Relaxed structures from a DFT study of these cases:
- tetrakis(dimethylamido)hafnium adsorbed on a full inhibitor layer of 1-octanethiol (bound by OctSH + OH* → C8H17S* + H2O; 4.2 per nm²) on amorphous HfO2 with 6.7 OH per nm²
- the reaction [C8H17S]* + Hf(NMe2)4 → NMe2* + [C8H17S]Hf(NMe2)3 (Hf(NMe2)4 = tetrakis(dimethylamido)hafnium) at a full inhibitor layer of 1-octanethiol (bound by OctSH + OH* → C8H17S* + H2O; 4.2 per nm²) on amorphous HfO2 with 6.7 OH per nm²
- the reaction Hf(NMe2)4 → HfC8H24N4(H)* (in which the surface's O-H bond parts, with what it took from the surface in brackets; Hf(NMe2)4 = tetrakis(dimethylamido)hafnium) at a full inhibitor layer of 1-octanethiol (bound by OctSH + OH* → C8H17S* + H2O; 4.2 per nm²) on amorphous HfO2 with 6.7 OH per nm²
- the reaction O-H* + Hf(NMe2)4 → O-Hf(NMe2)3* + HNMe2 (Hf(NMe2)4 = tetrakis(dimethylamido)hafnium) at a full inhibitor layer of 1-octanethiol (bound by OctSH + OH* → C8H17S* + H2O; 4.2 per nm²) on amorphous HfO2 with 6.7 OH per nm²
- tetrakis(dimethylamido)hafnium adsorbed on a full inhibitor layer of 1-octanethiol (bound by OctSH + OH* → C8H17S* + H2O; 4.2 per nm²), less one molecule per cell, on amorphous HfO2 with 6.7 OH per nm²
- the reaction Hf(NMe2)4 → HfC8H24N4(H)* (in which the surface's O-H bond parts, with what it took from the surface in brackets; Hf(NMe2)4 = tetrakis(dimethylamido)hafnium) at a full inhibitor layer of 1-octanethiol (bound by OctSH + OH* → C8H17S* + H2O; 4.2 per nm²), less one molecule per cell, on amorphous HfO2 with 6.7 OH per nm²
- the reaction [C8H17S]* + Hf(NMe2)4 → NMe2* + [C8H17S]Hf(NMe2)3 (Hf(NMe2)4 = tetrakis(dimethylamido)hafnium) at a full inhibitor layer of 1-octanethiol (bound by OctSH + OH* → C8H17S* + H2O; 4.2 per nm²), less one molecule per cell, on amorphous HfO2 with 6.7 OH per nm²
- the reaction O-H* + Hf(NMe2)4 → O-Hf(NMe2)3* + HNMe2 (Hf(NMe2)4 = tetrakis(dimethylamido)hafnium) at a full inhibitor layer of 1-octanethiol (bound by OctSH + OH* → C8H17S* + H2O; 4.2 per nm²), less one molecule per cell, on amorphous HfO2 with 6.7 OH per nm²

They can include metastable forms and reference structures, such as a clean host or a free molecule. Learned potentials proposed many of the starting structures, and made any amorphous part.

A slab (C40H102Hf29N4O59S4), relaxed in r2SCAN+rVV10 with the first 49 atoms held:
238
Lattice="11.0452 0 0 -0.3012 10.8186 0 0 0 37.5" pbc="T T F"
H 3.936 6.808 6
O 4.147 7.473 6.655
H 0.503 1.544 7.021
H 2.618 3.776 7.005
O 1.034 0.885 7.479
O 1.971 3.436 7.627
H 6.892 8.544 7.691
O 1.544 9.102 7.87
O 9.528 8.735 8.066
Hf 3.057 7.979 8.209
H 4.377 10.627 8.22
O 2.018 6.307 8.3
O 4.565 9.685 8.312
O 6.901 8.257 8.61
Hf -0.088 9.996 8.559
O 10.165 4.413 8.75
Hf 2.333 1.742 8.914
O 4.261 1.958 8.916
Hf 1.026 4.792 8.981
H 6.879 6.044 8.958
O 9.872 0.572 9.287
O 6.962 5.309 9.578
O 7.571 2.533 9.751
Hf 8.725 8.243 9.782
O 1.72 0.124 9.932
Hf 5.617 9.168 10.042
O 1.548 3.061 10.13
Hf 8.717 4.309 10.109
O 3.958 7.954 10.117
Hf 5.618 2.347 10.356
O 9.403 6.454 10.39
O 10.53 9.066 10.431
O 5.564 0.263 10.567
Hf 8.797 1.012 10.78
O 7.66 9.826 10.836
O 0.983 5.385 10.872
O 5.046 4.194 10.951
O 6.887 7.56 10.973
O 9.74 2.813 11.216
Hf 6.206 5.764 11.69
O 1.466 8.172 11.661
Hf 0.733 10.249 11.7
Hf -0.152 6.857 11.828
Hf 0.517 3.438 11.92
O 7.726 4.499 11.956
O 4.279 2.079 12.061
O 6.846 1.814 12.203
Hf 3.387 7.977 12.179
O 5.192 9.052 12.168
O 9.983 0.202 12.262
O 4.175 6.151 12.347
O 1.013 1.508 12.383
O 10.294 5.032 12.619
O 2.796 10.209 12.573
Hf 5.124 0.312 12.67
Hf 4.002 3.951 12.769
O 9.394 8.112 12.813
Hf 7.369 8.696 12.759
O 2.033 4.096 13.172
O 5.791 4.372 13.528
O 6.789 6.872 13.463
O 6.675 10.46 13.516
Hf 7.453 3.168 13.573
O 0.431 9.915 13.731
O 0.381 6.859 13.922
Hf 10.796 1.088 14.02
O 2.992 8.128 14.237
O 8.853 1.783 14.281
O -0.017 3.156 14.302
O 3.875 2.795 14.523
O 4.429 0.18 14.617
Hf 10.292 5.124 14.609
Hf 2.238 10.122 14.741
O 8.309 4.744 14.811
H 5.629 5.03 14.803
Hf 10.126 8.611 14.763
O 7.885 8.713 14.918
O 6.494 2.004 15.028
O 1.606 1.209 15.127
Hf 7.854 0.215 15.154
Hf 2 3.372 15.158
O 3.234 5.263 15.229
Hf 7.484 6.635 15.352
Hf 1.904 6.859 15.356
O 9.571 10.529 15.363
O 5.773 5.468 15.724
O 9.505 6.83 15.672
O 0.821 5.047 15.89
O 0.91 8.616 15.871
Hf 4.757 1.725 15.98
O 6.553 0.144 16.723
H 7.834 3.091 16.78
O 3.235 3.238 16.891
Hf 4.214 5.052 16.992
H 9.481 1.616 17.124
H 5.946 10.131 17.111
S 3.304 10.425 17.139
O 2.942 6.819 17.209
S 6.366 7.132 17.675
H 3.262 7.588 17.698
C 7.57 3.254 17.827
H 10.311 5.476 17.854
S 5.757 3.161 17.963
H 10.107 10.484 17.955
H 7.881 4.27 18.092
C 9.497 1.592 18.223
H 10.757 7.812 18.27
H 1.239 10.108 18.261
H 2.095 0.965 18.414
H 10.36 2.209 18.504
H 1.454 6.244 18.536
C 2.107 10.737 18.467
H 0.264 4.232 18.624
H 8.464 10.429 18.567
C 9.722 0.142 18.663
C 8.179 2.185 18.735
H 7.46 1.364 18.8
C 10.785 5.173 18.792
H 8.214 8.116 18.856
N 0.708 6.198 19.236
C 7.293 7.619 19.172
C 0.074 7.529 19.265
H 4.989 0.387 19.427
H 6.322 9.483 19.532
H 10.021 5.042 19.558
H 0.798 8.276 19.597
H 8.276 2.586 19.748
S 3.658 5.347 19.655
H 7.577 6.707 19.709
H 3.111 9.371 19.771
C 2.742 10.405 19.81
H 2.04 2.893 19.916
H 10.289 7.502 19.971
H 0.276 0.265 20.093
H 3.895 1.547 20.119
H 5.979 5.03 20.063
C 6.48 8.542 20.071
C 9.972 10.772 20.075
C 4.206 0.499 20.182
H 5.484 8.11 20.222
H 9.982 9.7 20.302
H 0.465 2.302 20.49
H 1.966 10.433 20.585
C 5.121 5.143 20.729
C 1.482 2.573 20.802
H 8.458 0.475 21.121
H 9.647 1.751 21.106
C 9.533 0.665 21.2
H 1.96 1.667 21.186
H 5.197 3.049 21.198
Hf 1.579 5.549 21.3
H 5.221 6.087 21.264
H 2.327 8.115 21.279
H 8.238 8.879 21.267
H 8.804 5.536 21.428
C 7.155 8.824 21.419
C 4.794 0.195 21.556
H 9.873 4.133 21.623
H 4.773 9.957 21.583
H 5.729 0.756 21.679
C 5.05 3.998 21.724
N 1.473 3.618 21.8
H 6.86 9.817 21.761
C 9.615 5.108 22.047
N 10.77 5.966 22.124
H 4.051 3.958 22.172
H 3.839 8.251 22.161
H 9.68 7.777 22.265
C 2.789 7.947 22.264
H 7.093 4.198 22.388
H 7.335 6.878 22.368
H 2.891 0.065 22.58
C 10.03 0.244 22.576
H 5.779 7.648 22.59
C 6.857 7.847 22.551
H 0.04 0.522 22.682
N 2.641 6.577 22.665
H 9.7 9.97 22.652
C 3.891 0.483 22.751
C 6.088 4.179 22.826
C 10.437 7.19 22.809
H 3.753 1.565 22.853
H 0.271 7.825 22.939
H 9.179 4.935 23.046
H 2.304 8.646 22.965
H 0.027 2.736 23.069
C 1.032 3.174 23.104
H 5.94 5.161 23.292
H 6.292 2.139 23.459
H 1.708 2.411 23.517
H 8.167 0.509 23.635
H 9.183 1.946 23.626
C 9.202 0.854 23.697
H 0.997 4.015 23.802
H 10.017 6.99 23.809
H 8.342 8.71 23.845
C 6.03 3.107 23.902
C 7.297 8.395 23.905
H 4.286 9.644 23.933
C 3.071 6.323 24.014
H 6.719 9.303 24.12
C 4.133 10.724 24.052
H 4.125 6.606 24.161
H 5.426 0.326 24.258
H 4.997 3.007 24.263
H 2.98 5.261 24.253
H 9.583 0.59 24.687
H 7.973 3.528 24.728
H 2.476 6.894 24.747
H 7.735 6.52 24.868
H 2.223 10.59 25.028
C 6.946 3.38 25.087
H 6.08 7.065 25.07
C 7.121 7.411 25.054
C 3.532 0.143 25.256
H 3.427 1.222 25.424
H 7.142 1.306 25.62
H 6.655 4.324 25.564
H 9.258 9.111 25.857
C 6.931 2.26 26.119
H 9.574 7.468 26.416
C 7.471 7.997 26.421
H 3.834 9.205 26.37
H 5.919 2.166 26.537
C 3.756 10.286 26.515
C 8.946 8.349 26.576
H 6.858 8.891 26.592
H 8.935 2.564 26.821
H 4.754 10.655 26.768
H 7.19 7.281 27.201
C 7.932 2.45 27.25
H 3.106 10.463 27.375
H 9.16 8.734 27.576
H 8.167 0.35 27.726
H 7.716 3.388 27.776
C 7.923 1.288 28.234
H 6.937 1.168 28.69
H 8.648 1.429 29.039

A slab (C32H78Hf28O59S4), relaxed in r2SCAN+rVV10 with the first 49 atoms held:
201
Lattice="11.0452 0 0 -0.3012 10.8186 0 0 0 35" pbc="T T F"
H 3.936 6.808 6
O 4.147 7.473 6.655
H 0.503 1.544 7.021
H 2.618 3.776 7.005
O 1.034 0.885 7.479
O 1.971 3.436 7.627
H 6.892 8.544 7.691
O 1.544 9.102 7.869
O 9.528 8.735 8.066
Hf 3.057 7.979 8.209
H 4.377 10.627 8.22
O 2.018 6.307 8.3
O 4.565 9.685 8.311
O 6.901 8.257 8.61
Hf -0.088 9.996 8.559
O 10.165 4.413 8.75
Hf 2.333 1.742 8.914
O 4.261 1.958 8.916
Hf 1.026 4.792 8.981
H 6.879 6.044 8.958
O 9.872 0.572 9.287
O 6.962 5.309 9.578
O 7.571 2.533 9.751
Hf 8.725 8.243 9.782
O 1.72 0.124 9.932
Hf 5.617 9.168 10.042
O 1.548 3.061 10.13
Hf 8.717 4.309 10.109
O 3.958 7.954 10.117
Hf 5.618 2.347 10.356
O 9.403 6.454 10.389
O 10.53 9.066 10.431
O 5.564 0.263 10.567
Hf 8.797 1.012 10.78
O 7.66 9.826 10.836
O 0.983 5.385 10.872
O 5.046 4.194 10.951
O 6.887 7.56 10.973
O 9.74 2.813 11.216
Hf 6.206 5.764 11.69
O 1.466 8.172 11.661
Hf 0.733 10.249 11.7
Hf -0.152 6.857 11.828
Hf 0.517 3.438 11.92
O 7.726 4.499 11.956
O 4.279 2.079 12.061
O 6.846 1.814 12.203
Hf 3.387 7.977 12.179
O 5.192 9.052 12.168
O 9.978 0.188 12.261
O 1.008 1.5 12.364
O 4.179 6.132 12.358
O 10.287 5.031 12.604
O 2.798 10.192 12.555
Hf 5.141 0.298 12.651
Hf 7.38 8.706 12.74
Hf 4.045 3.941 12.818
O 9.403 8.109 12.784
O 2.071 4.054 13.174
O 6.765 6.898 13.46
O 6.685 10.467 13.492
Hf 7.473 3.166 13.577
O 5.806 4.361 13.61
O 0.439 9.921 13.725
O 0.379 6.859 13.908
Hf 10.793 1.081 14.007
O -0.026 3.161 14.237
O 2.974 8.108 14.232
O 8.862 1.766 14.261
O 4.431 0.109 14.585
Hf 10.26 5.142 14.594
O 3.887 2.802 14.717
Hf 10.143 8.62 14.74
Hf 2.237 10.078 14.745
O 8.293 4.734 14.82
O 7.931 8.761 14.854
O 6.526 1.931 15.002
H 5.658 5.058 14.975
Hf 7.885 0.17 15.146
O 1.587 1.229 15.109
Hf 1.921 3.361 15.127
O 3.203 5.217 15.28
Hf 7.489 6.697 15.345
Hf 1.89 6.836 15.379
O 9.606 10.541 15.39
O 9.499 6.846 15.619
O 0.912 8.614 15.846
O 0.777 5.029 15.858
O 5.796 5.542 15.866
Hf 4.851 1.556 15.95
O 6.467 0.021 16.627
H 8.348 1.939 16.826
H 7.582 4.164 16.954
H 5.981 9.976 17.04
O 2.918 3.329 17.095
Hf 4.19 5.099 17.06
O 3.016 6.89 17.123
S 3.117 10.484 17.22
H 10.538 2.286 17.352
S 6.74 7.618 17.59
H 1.506 1.055 17.69
H 9.977 3.918 17.682
H 8.776 8.952 17.658
C 8.433 2.4 17.815
C 7.447 3.556 17.847
H 0.848 10.155 17.801
S 5.678 3.088 17.936
H 3.093 7.493 17.871
C 9.881 2.874 18.008
H 2.608 3.058 17.967
C 1.869 0.106 18.092
H 9.583 6.71 18.187
C 8.223 8.348 18.387
H 8.173 1.633 18.551
H 7.622 4.188 18.718
C 9.137 7.293 18.999
H 7.848 9.033 19.152
C 10.388 2.741 19.443
H 10.657 8.773 19.395
H 0.391 3.063 19.485
S 3.919 5.693 19.5
C 2.038 0.165 19.596
H 8.525 6.6 19.588
H 3.963 1.134 19.728
H 10.381 1.679 19.719
H 2.604 2.245 19.673
H 6.303 5.656 19.756
C 10.222 7.896 19.893
H 1.04 0.301 20.028
H -0.001 7.181 20.012
H 2.104 10.02 19.966
C 2.94 1.282 20.09
H 9.555 4.58 20.191
C 5.475 5.355 20.404
H 8.558 3.167 20.51
C 9.596 3.523 20.483
H 5.546 4.28 20.581
H 6.589 7.819 20.881
H 4.856 8.041 20.982
H 8.797 8.907 21.16
C 9.699 8.293 21.27
C 5.718 7.64 21.524
C 2.933 1.418 21.605
H 3.529 3.482 21.627
H -0.06 9.977 21.575
H 4.856 2.342 21.722
C 5.552 6.135 21.71
H 9.38 7.389 21.805
H 1.903 1.596 21.936
C 10.188 3.414 21.882
H 0.171 3.798 21.874
H 3.241 0.467 22.06
C 3.842 2.539 22.092
C 10.709 9.062 22.109
H 7.097 10.006 22.089
H 5.379 10.348 22.112
H 10.261 2.355 22.167
H 0.588 8.478 22.203
H 6.413 5.751 22.274
H 4.663 5.927 22.317
H 9.273 5.208 22.626
C 6.185 9.872 22.685
C 5.902 8.382 22.842
C 9.373 4.16 22.932
H 8.356 3.751 22.952
H 6.51 1.741 23.183
H 6.732 7.927 23.399
H 9.21 9.919 23.388
H 8.151 1.209 23.487
H 5.008 8.249 23.466
C 10.195 9.444 23.49
H 0.532 0.47 23.601
C 3.874 2.7 23.608
H 2.316 4.169 23.742
C 7.136 1.205 23.905
H 1.748 2.525 23.947
H 4.676 3.394 23.883
C 6.347 10.584 24.023
H 4.133 1.739 24.071
H 10.034 8.542 24.094
C 2.565 3.206 24.204
C 0.082 10.4 24.225
C 9.994 4.087 24.319
H -0.055 4.534 24.321
H 1.071 9.938 24.332
H 10.099 3.049 24.649
H 5.388 10.57 24.556
H 7.047 10.02 24.653
H 7.454 2.971 25.14
H 9.39 4.612 25.062
C 7.121 1.937 25.24
H 9.907 0.462 25.485
C 10.893 0.002 25.586
H 6.112 1.952 25.66
C 2.634 3.358 25.717
H 7.772 1.446 25.967
H 3.412 4.07 26.005
H 0.504 0.725 26.074
H 1.688 3.708 26.133
H 2.873 2.402 26.192
H 10.486 9.96 26.252

A slab (C40H102Hf29N4O59S4), relaxed in r2SCAN+rVV10 with the first 49 atoms held:
238
Lattice="11.0452 0 0 -0.3012 10.8186 0 0 0 37.5" pbc="T T F"
H 3.936 6.808 6
O 4.147 7.473 6.655
H 0.503 1.544 7.021
H 2.618 3.776 7.005
O 1.034 0.885 7.479
O 1.971 3.436 7.627
H 6.892 8.544 7.691
O 1.544 9.102 7.87
O 9.528 8.735 8.066
Hf 3.057 7.979 8.209
H 4.377 10.627 8.22
O 2.018 6.307 8.3
O 4.565 9.685 8.312
O 6.901 8.257 8.61
Hf -0.088 9.996 8.559
O 10.165 4.413 8.75
Hf 2.333 1.742 8.914
O 4.261 1.958 8.916
Hf 1.026 4.792 8.981
H 6.879 6.044 8.958
O 9.872 0.572 9.287
O 6.962 5.309 9.578
O 7.571 2.533 9.751
Hf 8.725 8.243 9.782
O 1.72 0.124 9.932
Hf 5.617 9.168 10.042
O 1.548 3.061 10.13
Hf 8.717 4.309 10.109
O 3.958 7.954 10.117
Hf 5.618 2.347 10.356
O 9.403 6.454 10.39
O 10.53 9.066 10.431
O 5.564 0.263 10.567
Hf 8.797 1.012 10.78
O 7.66 9.826 10.836
O 0.983 5.385 10.872
O 5.046 4.194 10.951
O 6.887 7.56 10.973
O 9.74 2.813 11.216
Hf 6.206 5.764 11.69
O 1.466 8.172 11.661
Hf 0.733 10.249 11.7
Hf -0.152 6.857 11.828
Hf 0.517 3.438 11.92
O 7.726 4.499 11.956
O 4.279 2.079 12.061
O 6.846 1.814 12.203
Hf 3.387 7.977 12.179
O 5.192 9.052 12.168
O 9.971 0.194 12.268
O 1.016 1.499 12.37
O 4.174 6.142 12.355
O 10.284 5.036 12.607
O 2.787 10.18 12.576
Hf 5.147 0.311 12.656
Hf 7.374 8.711 12.745
Hf 4.042 3.944 12.791
O 9.402 8.099 12.777
O 2.065 4.13 13.184
O 6.749 6.906 13.471
O 6.67 10.475 13.498
Hf 7.428 3.194 13.595
O 5.784 4.399 13.598
O 0.42 9.897 13.724
O 0.384 6.857 13.937
Hf 10.774 1.074 14.008
O -0.027 3.147 14.211
O 2.963 8.061 14.243
O 8.844 1.784 14.297
O 4.416 0.112 14.592
O 3.852 2.798 14.578
Hf 10.239 5.145 14.597
Hf 10.117 8.602 14.736
Hf 2.216 10.066 14.732
O 7.937 8.773 14.824
O 8.265 4.728 14.852
O 6.468 1.979 14.981
Hf 7.873 0.196 15.141
O 1.577 1.188 15.112
Hf 1.923 3.329 15.09
H 5.499 5.142 15.289
Hf 7.425 6.678 15.358
Hf 1.903 6.841 15.43
O 9.598 10.542 15.387
O 3.161 5.12 15.567
O 9.455 6.838 15.609
Hf 4.773 1.612 15.924
O 0.751 4.997 15.854
O 0.912 8.586 15.879
O 5.736 5.636 16.111
O 6.537 0.204 16.689
O 3.061 2.927 16.943
H 7.69 2.958 16.941
H 6.022 10.163 17.1
S 3.32 10.314 17.102
O 3.177 7.015 17.162
Hf 3.971 5.061 17.382
H 3.525 7.862 17.48
S 6.752 7.894 17.5
H 8.461 9.646 17.526
H 2.635 2.492 17.69
S 5.541 3.083 17.938
C 7.335 3.337 17.902
H 7.538 4.41 17.92
H 9.897 7.754 17.852
H 9.734 2.03 17.969
H 0.705 5.659 18.051
H 1.186 10.105 18.138
C 8.11 8.882 18.23
H 1.047 3.297 18.473
C 2.167 10.413 18.501
C 9.316 8.085 18.717
H 2.405 0.637 18.83
C 9.488 2.521 18.922
H 9.916 3.53 18.873
C 1.287 5.8 18.972
H 1.646 6.825 18.996
H 7.565 1.594 19.119
C 7.98 2.608 19.061
N 2.409 4.84 19.057
H 7.648 9.425 19.062
H 8.986 7.175 19.226
H 10.4 9.88 19.219
C 1.755 3.55 19.281
H 7.226 5.825 19.34
H 2.484 2.747 19.422
H 2.517 8.486 19.391
H 4.774 9.223 19.454
H 0.128 8.398 19.731
C 10.202 8.895 19.658
C 2.642 9.541 19.654
H 0.113 1.521 19.828
H 0.602 5.649 19.813
H 4.63 0.025 19.936
S 4.95 6.071 19.854
H 7.717 3.11 19.996
H 9.614 0.767 20.13
C 10.113 1.739 20.069
C 4.084 9.788 20.092
H 1.153 3.578 20.201
C 6.747 6.247 20.22
H 6.943 7.319 20.184
H 5.217 1.758 20.512
H 1.97 9.727 20.499
H 5.704 3.333 21.085
C 9.647 9.063 21.07
H 8.706 9.627 21.058
H 2.812 0.979 21.187
H 1.524 7.375 21.244
C 5.098 2.458 21.346
H 10.022 3.521 21.299
H 8.423 5.5 21.261
C 10.042 2.432 21.438
Hf 3.441 4.839 21.464
C 7.359 5.665 21.489
H 9.394 8.072 21.464
H 6.443 9.21 21.499
N 3.723 2.849 21.555
C 4.315 9.425 21.552
H 6.952 4.677 21.725
H -0.051 6.716 21.708
H 4.167 8.346 21.686
H -0.258 10.778 21.723
H 6.212 0.031 21.778
H 0.569 9.256 21.899
C 2.874 1.759 21.959
H 10.971 2.229 21.979
C 1.011 6.77 21.995
C 10.638 9.733 22.016
C 5.704 9.808 22.045
H 1.858 2.112 22.144
H 7.954 2.472 22.06
N 1.618 5.474 22.114
H 5.535 1.999 22.244
H 3.552 9.92 22.163
H 8.746 0.928 22.289
C 8.9 2.012 22.366
H 7.523 7.584 22.433
C 7.262 6.559 22.714
H 3.236 1.277 22.88
H 1.052 7.316 22.953
H 0.042 4.479 23.115
H 6.224 6.578 23.051
C 1.092 4.76 23.26
N 4.259 5.259 23.314
H 1.655 3.84 23.45
H 9.226 6.173 23.499
H 3.294 7.129 23.509
C 5.915 9.619 23.544
C 10.26 9.668 23.488
H 5.422 3.524 23.576
H 9.323 10.209 23.666
C 9.201 2.377 23.816
C 8.183 6.112 23.841
H 5.773 8.567 23.8
H 10.065 8.624 23.767
H 6.961 9.843 23.787
H 9.391 3.452 23.883
H 0.852 0.432 24.068
H 10.138 1.889 24.111
H 8.002 5.054 24.064
C 3.844 6.399 24.106
H 5.442 0.702 24.214
C 5.007 4.348 24.153
H 1.145 5.368 24.176
H 1.224 9.645 24.246
H 3.963 10.223 24.242
C 0.307 10.231 24.39
C 5.014 10.457 24.445
H 7.162 2.501 24.542
H 4.705 6.922 24.551
H 5.842 4.853 24.661
H 7.906 0.919 24.758
C 8.098 1.994 24.788
H 4.374 3.914 24.947
H 3.201 6.095 24.946
H 8.097 7.992 24.89
C 8.028 6.923 25.121
H 7.02 6.771 25.529
H 8.357 2.258 25.815
H 10.066 6.794 25.788
C -0.081 10.231 25.861
C 5.299 10.209 25.921
H 10.36 0.002 26.026
C 9.063 6.574 26.18
H 5.121 9.162 26.178
H 10.761 9.215 26.207
H 6.34 10.432 26.165
H 9.047 5.493 26.371
H 0.709 10.646 26.49
H 4.968 0.008 26.563
H 8.801 8.398 27.281
C 8.855 7.323 27.49
H 7.881 7.048 27.909
H -0.116 7.356 28.124
C 9.952 7.052 28.51
H 10.011 5.988 28.748
H 9.781 7.594 29.442

A slab (C26H67Hf28NO59S3), relaxed in r2SCAN+rVV10 with the first 49 atoms held:
184
Lattice="11.0452 0 0 -0.3012 10.8186 0 0 0 37.5" pbc="T T F"
H 3.936 6.808 6
O 4.147 7.473 6.655
H 0.503 1.544 7.021
H 2.618 3.776 7.005
O 1.034 0.885 7.479
O 1.971 3.436 7.627
H 6.892 8.544 7.691
O 1.544 9.102 7.87
O 9.528 8.735 8.066
Hf 3.057 7.979 8.209
H 4.377 10.627 8.22
O 2.018 6.307 8.3
O 4.565 9.685 8.312
O 6.901 8.257 8.61
Hf -0.088 9.996 8.559
O 10.165 4.413 8.75
Hf 2.333 1.742 8.914
O 4.261 1.958 8.916
Hf 1.026 4.792 8.981
H 6.879 6.044 8.958
O 9.872 0.572 9.287
O 6.962 5.309 9.578
O 7.571 2.533 9.751
Hf 8.725 8.243 9.782
O 1.72 0.124 9.932
Hf 5.617 9.168 10.042
O 1.548 3.061 10.13
Hf 8.717 4.309 10.109
O 3.958 7.954 10.117
Hf 5.618 2.347 10.356
O 9.403 6.454 10.39
O 10.53 9.066 10.431
O 5.564 0.263 10.567
Hf 8.797 1.012 10.78
O 7.66 9.826 10.836
O 0.983 5.385 10.872
O 5.046 4.194 10.951
O 6.887 7.56 10.973
O 9.74 2.813 11.216
Hf 6.206 5.764 11.69
O 1.466 8.172 11.661
Hf 0.733 10.249 11.7
Hf -0.152 6.857 11.828
Hf 0.517 3.438 11.92
O 7.726 4.499 11.956
O 4.279 2.079 12.061
O 6.846 1.814 12.203
Hf 3.387 7.977 12.179
O 5.192 9.052 12.168
O 9.972 0.195 12.268
O 1.009 1.5 12.37
O 4.174 6.136 12.358
O 10.296 5.032 12.611
O 2.796 10.199 12.566
Hf 5.142 0.305 12.662
Hf 7.38 8.703 12.743
Hf 4.036 3.94 12.801
O 9.403 8.106 12.799
O 2.061 4.074 13.175
O 6.77 6.895 13.456
O 6.685 10.465 13.493
Hf 7.464 3.172 13.579
O 5.8 4.369 13.586
O 0.431 9.914 13.727
O 0.388 6.856 13.921
Hf 10.788 1.079 14.014
O -0.02 3.157 14.246
O 2.964 8.104 14.221
O 8.859 1.781 14.291
O 4.434 0.122 14.604
O 3.878 2.802 14.641
Hf 10.272 5.146 14.607
Hf 2.233 10.088 14.738
O 8.301 4.748 14.797
Hf 10.141 8.615 14.757
H 5.657 5.059 14.947
O 7.917 8.755 14.876
O 6.497 1.939 14.982
Hf 7.873 0.185 15.143
O 1.588 1.211 15.115
Hf 1.928 3.356 15.117
O 3.166 5.173 15.341
Hf 7.489 6.686 15.341
Hf 1.91 6.847 15.395
O 9.596 10.54 15.391
O 9.503 6.846 15.644
O 5.813 5.544 15.83
O 0.774 5.013 15.897
O 0.917 8.61 15.864
Hf 4.809 1.616 15.961
O 6.524 0.097 16.681
H 7.909 2.915 16.706
O 3.103 3.113 17.006
O 3.223 7.017 17.009
Hf 4.223 5.1 17.073
H 6 10.07 17.103
S 3.181 10.438 17.184
H 7.756 4.469 17.521
C 7.606 3.392 17.64
S 6.615 7.493 17.61
H 3.398 7.789 17.562
H 10.179 2.486 17.651
H 2.831 2.91 17.909
S 5.819 3.128 17.882
H 8.467 9.023 17.852
H 1.742 1.062 18.007
H 0.972 10.188 18.017
C 2.082 0.058 18.271
H 9.459 6.818 18.303
H 10.145 4.09 18.366
H 1.633 5.317 18.548
C 7.961 8.325 18.53
C 9.917 3.035 18.567
C 8.418 2.879 18.816
H 8.179 1.825 19.002
N 3.68 5.189 19.06
C 8.975 7.356 19.125
H 4.413 0.792 19.349
H 7.482 8.922 19.309
H 0.803 2.619 19.379
C 2.304 5.483 19.399
H 10.435 8.916 19.408
C 10.807 2.542 19.709
H 8.121 3.432 19.711
H 2.165 6.529 19.721
H 8.447 6.608 19.728
C 2.176 10.758 19.736
H 10.624 1.472 19.877
H 2.415 9.707 19.938
H 5.568 5.057 19.956
C 10.029 8.067 19.975
C 3.664 0.805 20.146
H -0.171 7.388 20.141
H 1.953 4.842 20.223
C 4.536 5.29 20.219
H 3.354 1.855 20.256
H 1.606 0.179 20.352
H 4.52 6.305 20.649
H 6.204 1.147 20.798
H 10.433 4.356 20.817
C 10.661 3.303 21.032
H 4.222 4.593 21.013
H 8.625 9.174 21.202
C 9.522 8.556 21.329
H 4.246 10.06 21.296
C 4.333 0.312 21.423
H 0.584 3.31 21.546
H -0.239 10.259 21.497
H 8.634 2.722 21.553
C 5.646 1.028 21.734
H 9.213 7.691 21.931
C 9.627 2.752 22.011
H 5.443 2.045 22.095
H 0.461 8.786 22.132
C 10.572 9.361 22.081
H 3.638 0.385 22.267
H 9.878 1.71 22.251
H 6.417 10.092 22.357
C 6.514 0.282 22.743
H 7.487 0.778 22.822
H 9.415 4.624 23.04
C 9.561 3.568 23.297
H 9.23 10.362 23.434
C 10.164 9.788 23.483
H 0.713 0.684 23.561
H 7.472 3.224 23.765
H 10.529 3.512 23.808
C 5.905 0.163 24.135
H 9.94 8.902 24.091
H 4.637 10.472 24.071
C 8.452 3.119 24.238
H 1.123 10.041 24.213
C 0.192 10.62 24.175
H 5.696 1.168 24.521
H 8.571 2.068 24.512
H 6.723 9.226 24.738
C 6.505 10.232 25.106
H 8.444 3.704 25.159
H 7.461 10.744 25.236
C 0.102 0.238 25.579
H 10.253 0.865 25.56
H 0.897 0.811 26.06
H 6.045 10.134 26.091
H 10.628 10.192 26.211

A molecule (C14H35HfN3S), relaxed in r2SCAN+rVV10:
54
C14H35HfN3S
C 4.277 -3.361 2.01
C 3.466 -2.772 0.864
C 3.357 -1.255 0.934
C 2.54 -0.658 -0.203
C 2.372 0.853 -0.106
C 1.511 1.418 -1.225
C 1.13 2.877 -1.039
C 0.115 3.379 -2.053
S -1.603 2.739 -1.873
H 4.341 -4.448 1.943
H 3.827 -3.113 2.974
H 5.295 -2.966 2.011
H 3.917 -3.057 -0.094
H 2.459 -3.203 0.864
H 4.362 -0.817 0.933
H 2.904 -0.97 1.892
H 1.544 -1.119 -0.216
H 3.005 -0.915 -1.162
H 3.354 1.341 -0.108
H 1.905 1.102 0.854
H 2.011 1.286 -2.192
H 0.606 0.797 -1.296
H 0.739 3.03 -0.028
H 2.034 3.494 -1.121
H 0.44 3.141 -3.068
H 0.02 4.463 -1.986
Hf -1.776 0.718 -0.493
C -4.538 1.32 0.743
N -3.786 0.641 -0.292
C -4.65 -0.124 -1.168
H -5.095 0.609 1.37
H -3.875 1.89 1.396
H -5.266 2.021 0.312
H -4.065 -0.642 -1.931
H -5.372 0.526 -1.682
H -5.227 -0.877 -0.61
C -1.63 -2.213 -0.647
N -1.242 -1.022 -1.377
C -0.583 -1.328 -2.626
H -0.758 -2.817 -0.351
H -2.294 -2.856 -1.242
H -2.172 -1.95 0.27
H -0.348 -0.411 -3.168
H 0.356 -1.879 -2.464
H -1.22 -1.948 -3.273
C -0.351 -0.136 2.175
N -0.971 0.889 1.365
C -1.108 2.135 2.096
H -0.215 -1.056 1.603
H 0.64 0.178 2.536
H -0.956 -0.374 3.063
H -1.565 2.907 1.468
H -1.731 2.016 2.995
H -0.129 2.517 2.423
